DFT results

full-Heusler MnCo₂Si by r2SCAN -> G 129 GPa, modulus of elasticity 328 GPa